formula	symmetry	theory	net magnetic moment [μB/atom]
C7 O1 Th8	Fm-3m, No. 225	DFT-r2SCAN	0.00